DFT results

the reaction BHCl* → BH* + Cl* on Cu(111) by rev-vdW-DF2 => breaking B-Cl bond distance at the TS 2.33 Å, ν_imag of the transition state (magnitude, slab frozen) 174 1/cm, transition-state net Bader charge of the adsorbate -0.40 e, zero-point energy correction to the forward activation energy -0.02 eV
yttrium-doped monoclinic Hf0.5Zr0.5O2, S.G. P21/c, 6.25% cation-site doping, O-site vacancies 1.56% compensating and 3.12% uncompensated, no applied stress, one SQS realization with cell contents Hf15Zr15Y2O61 by DFT (PBEsol) (remark: not checked against measurements; an electronic state is unsure) => energy relative to the polar o-phase (Pca2_1) -34.0 meV per formula unit
Mo_Te–V_Te complex with both defects in the same Te plane of free-standing monolayer 2H-MoTe2 by r2SCAN+rVV10 => preferred charge state when the Fermi level lies at the middle of the band gap 0.00 e
initially bare Si0.5Ge0.5(100), with buckled dimers (p(2×2)), after adsorbing 13.1 F per nm², removal of one surface atom as SiF4(g), 1.23 nm² surface cell by RPBE//r2SCAN+rVV10 (remark: not checked against measurements; a rebuilt layer, which a real surface needn't reach; an upper bound; one random arrangement of the alloy) => ΔE_removal at the most favorable site found, with any ligands drawn from the surface 0.44 eV